First-principles data

Compound, Symmetry, System, Method, Remark, Result
gaseous GeClI3, -, name: chlorotriiodogermane, ωB97M-V//ωB97X-D3(BJ), -, cation relaxation energy (E_relaxed − E_neutral geometry) -0.55 eV; E(anion//anion) − E(anion//neutral) -0.92 eV
amorphous Ga2O3, -, "O atom (bonded to 3 Ga at 1.90 to 2.13 Å), defect-free, quenched sample 4", DFT-r2SCAN, such values missed their lab check; a learned potential made the glass, ¹⁷O quadrupolar coupling constant C_Q 5.23 MHz; asymmetry parameter η of the electric field gradient tensor 0.20
neutral Mo atom interacting with a neutral Pb atom in vacuum, -, "lowest-energy state found, classical scattering from the repulsive branch, as a function of c.m. collision energy", scalar-relativistic PBE0, not checked against measurements, transport cross-section σ_tr at E = 100 eV 5.77 Å²; transport cross-section σ_tr at E = 300 eV 3.66 Å²; transport cross-section σ_tr at E = 1000 eV 2.09 Å²; transport cross-section σ_tr at E = 3000 eV 1.17 Å²
clean (110) facet of W, -, "AlCl3 adsorbed on a full inhibitor layer of (dimethylamino)trimethylsilane (bound by SiMe3(NMe2) → SiC5H14N* + ½ H2; 2.0 per nm²), less one molecule per cell,, A = 1.48 nm² per cell", transition-state theory on rev-vdW-DF2//r²SCAN+rVV10, not checked against measurements; with estimated vibrations, "Arrhenius activation energy E_a,des for desorption of the intact molecule, T = 250 °C 2.76 eV; base-10 logarithm of the rate constant for desorption of the intact molecule in s⁻¹ at 150 °C -16.2; base-10 logarithm of the rate constant for desorption of the intact molecule in s⁻¹ at 250 °C -9.9; base-10 logarithm of the rate constant for desorption of the intact molecule in s⁻¹ at 350 °C -5.7"
"Ir(111), with a quarter layer of O in fcc hollows (2×2)", -, "surface Ir atom (bonded to 9 Ir, and to Si of the adsorbate; 1.2 Å below the adsorbate-free surface's top heavy atom) beside reacted Si2Cl6 (split into Cl2Si (on Ir and O), Cl3OSi (with O from the slab, on Ir) and Cl (on Ir)), coverage 0.98 per nm²", r²SCAN on r²SCAN+rVV10 geometries, other products may be lower, "net Bader charge of the iridium atom in the ground state -0.53 e; Bader charge on core-ionised Ir, counting the hole's positive charge -0.66 e"
2H-MoTe2 (P63/mmc) with 12.5% of the Mo atoms replaced by Nb (1.6×10²¹ cm⁻³), -, "bulk layered material, ordered neutral dopants, lattice constants fixed at pristine r2SCAN+rVV10 values, SOC neglected", TASK on r²SCAN+rVV10 geometries, not checked against measurements; the sampled k-points may miss some valleys, hole Fermi energy (E_v − E_F) with the acceptors replaced by host atoms and their holes compensated by jellium 0.234 eV
bond scission of adsorbed BNB that gives BN* and B* on ruthenium (10-15), -, -, harmonic transition-state theory on r²SCAN+rVV10//rev-vdW-DF2, the same calculation in rev-vdW-DF2 missed its lab check on barriers, log10 of the forward rate constant in s⁻¹ at 200 °C 0.0; log10 of the forward rate constant in s⁻¹ at 300 °C 2.3; log10 of the forward rate constant in s⁻¹ at 400 °C 3.9; log10 of the reverse reaction rate per site in s⁻¹ at unit coverages and 300 °C 0.1
otherwise hydrogen-terminated Ge(110) surface, -, "band of the Ge-H stretch of GeH bonded to three Ge (one mode per cell) at the reacting site before the step SiH4(g) → SiH3* + H* (at two bonded surface atoms (bare Ge and bare Ge)), in-plane cell area of 1.4 nm²", rev-vdW-DF2, -, mean internuclear distance r of the bonds taking part in the stretch 1.566 Å
oxygen interstitial (O_i) in a-In-Ga-Zn-O with In:Ga:Zn = 1:3:6, -, "at a site where it rests at charge 0 as a peroxide ion, with O bonded to Ga at 1.92 Å, Zn at 2.13 Å, Zn at 2.19 Å, and O bonded to Zn at 2.08 Å, Ga at 2.08 Å", HISS, "a learned potential made the glass; not checked against measurements, and a related check on crystals missed; a single hole may be bound too weakly; one site in one model; includes a lasting rearrangement of the glass; a lower form of another sort isn't counted", effective correlation energy U_eff -0.96 eV
amorphous silicon oxycarbide with 9% C and no H (modelled as Si42C10O64), -, "one He atom, at one cell's lowest site, centred 3.01 Å from the nearest atom of the undisturbed glass, closest contact He to O 3.01 Å, at rest", r²SCAN+rVV10, the glass is a bond-switching model, "guest harm. vib. freq. (highest, glass fixed) 120 cm⁻¹; 2nd largest harmonic wavenumber of the guest species with the host immobilized 90 cm⁻¹; 3rd largest harmonic wavenumber of the guest species with the host immobilized 70 cm⁻¹"
gaseous IrH(chd), -, "name: (1,3-cyclohexadiene)hydridoiridium", ωB97M-V//ωB97X-D3(BJ), not checked against measurements, IP_vert 7.64 eV; adiabatic ionization energy 7.55 eV; E(neutral) − E(anion) with both at the neutral equilibrium geometry 0.34 eV; adiabatic electron affinity 0.61 eV; vertical detachment energy of the anion 0.68 eV
a-In–Ga–Zn–O with cation ratio In:Ga:Zn = 4:1:1, -, "O atom (of a hydroxyl; neighbours In at 2.11 Å (which has 5 O), In at 2.15 Å (5 O); H at 0.990 Å; 0.99 Å from the defect) at interstitial H (charge +1; as a hydroxyl; nearest metals In at 2.6 Å, In at 2.6 Å, In at 2.7 Å, In at 3.2 Å and In at 3.5 Å)", LAK on r²SCAN geometries, such values missed their lab check; a learned potential made the glass; the structure isn't a minimum in HSE06, ¹⁷O quadrupolar coupling constant C_Q -5.22 MHz; asymmetry parameter η of the electric field gradient tensor 0.64
hydroxylated monoclinic HfO2(-111) with 2.3 terminal and 2.3 bridging OH/nm², -, "reaction O-H* + SiMe3(NEt2) → O-SiMe3* + HNEt2 (first ligand exchange), A = 1.31 nm² per surface cell", r²SCAN+rVV10, -, TS distance between the H and N atoms that become bonded 1.03 Å; TS distance between the Si and O atoms that become bonded 2.14 Å; d(O–H) at the TS (bond cleaved) 2.15 Å; d(Si–N) at the TS (bond cleaved) 1.93 Å; minimum possible magnitude of the imaginary frequency at the saddle point 90 cm⁻¹
pre-reaction complex of the gas-phase insertion WCl5 + SiF2 → W(SiClF2)Cl4, -, in the doublet electronic state, ωB97X-D3(BJ), -, "S − ΣS(free reactants) at 298 K, 1 bar -160.1 J/(mol K); W···F separation in the additional bonding contact between the reactants 2.18 Å; Mayer bond order (MBO) of the additional W–F bond linking the reactants 0.30; sum of Hirshfeld atomic charges Σq over the fragment from reactant 1 0.06 e; fragment spin population of reactant 1 0.97"
one Cs atom on free-standing monolayer 1H-MoS2 with two neighbouring S vacancies in the upper face, -, -, rev-vdW-DF2 on r²SCAN+rVV10 geometries, not checked against measurements, "penetration barrier from above, relative to the landing site 11.63 eV; permeation barrier through the sheet from the lower side, relative to the adsorption site where the atom lands 11.38 eV"
cubic Al3Sc, Pm-3m, "F at a vacancy trap on the Al sublattice, F with 1 Al and 2 Sc neighbors, incl. Al vacancy formation, μ_F from HF with H2 as product, μ_Al from pure Al", RPBE on rescaled r²SCAN geometries, not checked against measurements, solution energy without ZPE correction 1.28 eV; solution energy including r2SCAN zero-point energy 1.22 eV
surface reaction H2O* + I* ⟶ HI* + OH* on the Ni/Si-terminated NiSi(111) slab, -, -, optB88-vdW//rev-vdW-DF2, not checked against measurements, Δ_rE for separately adsorbed species 0.41 eV
surface reaction TiHF3* + H* → TiF3* + H2* on the Al-terminated Al3Ti(110) surface, -, -, rev-vdW-DF2, "the saddle is only one stage's, and another may be higher; DFT didn't follow the whole path", "r(Ti···H) of the scissile bond in the transition structure 1.74 Å; r‡(H–H), forming bond 1.19 Å; rigid-slab imaginary frequency at the first-order saddle point, given as a positive number 623 cm⁻¹; net Bader charge of the adsorbate at the transition state -1.85 e; E_ZPE(TS) − E_ZPE(IS) -0.06 eV"
polar orthorhombic (Pca21) ZrO2 with Zn on 3.12% of the cation sites and W on 3.12% of the cation sites, -, "stress-free, Zr30ZnWO64 SQS supercell, one configuration", DFT (LDA), not checked against measurements, tr(ε_∞)/3 5.58
gaseous AlH2(PH3), -, name: dihydrido(phosphine)aluminium, ωB97M-V//ωB97X-D3(BJ), -, Al(3p) character of the attached electron's orbital at the anion's equilibrium geometry 54 %; Al(3s) character of the attached electron's orbital at the anion's equilibrium geometry 26 %; H(1s) character of the attached electron's orbital at the anion's equilibrium geometry 12 %; excess-electron MO fraction outside the free atoms' occupied AO shells (optimized anion) 4 %; excess-electron orbital RMS radius (optimised anion) 2.2 Å
w-AlN with Be at 18.8% of the metal sites and charge-balancing vacancies at 6.25% of the N sites, -, "fully relaxed, single Al39Be9N45 SQS, single domain", DFT (LDA), the same calculation in r2SCAN+rVV10 missed its lab check, "d33 6.8 pm/V; d31 -2.8 pm/V; d15 -2.9 pm/V; effective thin-film piezoelectric constant d33,f, clamped in plane, along c 4.87 pm/V"
H2O(ads) → OH(ads) + H(ads) on Rh(111) at a CO precoverage of 9.9 nm⁻², -, in-plane cell area 1.01 nm², harmonic transition-state theory on rev-vdW-DF2, this method missed its lab check on clean surfaces' barriers, log10 of the forward rate constant in s⁻¹ at 200 °C -0.7; log10 of the forward rate constant in s⁻¹ at 300 °C 1.8; log10 of the forward rate constant in s⁻¹ at 400 °C 3.5; log10 of the reverse reaction rate per site in s⁻¹ at unit coverages and 300 °C 7.7; log10 of the unblocked reaction probability per gas-surface encounter at 300 °C (no blocking by the layer) -8.1
bond scission of adsorbed MoO2I that gives MoO2* and I* on molybdenum (321), -, -, optB88-vdW//rev-vdW-DF2, the same calculation in rev-vdW-DF2 missed its lab check, forward activation barrier from the adsorbed reactant 0.13 eV
HCl adsorbed on the Si-terminated Mo5Si3(110) surface, -, -, rev-vdW-DF2, this method missed its lab check on binding energies, harmonic Gibbs free energy of adsorption at 10 Pa and 200 °C 0.71 eV; harmonic Gibbs free energy of adsorption at 10 Pa and 300 °C 0.90 eV; harmonic Gibbs free energy of adsorption at 10 Pa and 400 °C 1.09 eV